Computed values

At the HSE06-D3(BJ) on r²SCAN+rVV10 geometries level, one S atom on free-standing pristine monolayer 1H-WSe2 (at the transition state for passing through) (remark: bonds of the sheet break open; the guest pulls one of the sheet's atoms from its place) shows a calculated band gap at Γ for a periodic sheet of 81 atoms of 1.30 eV.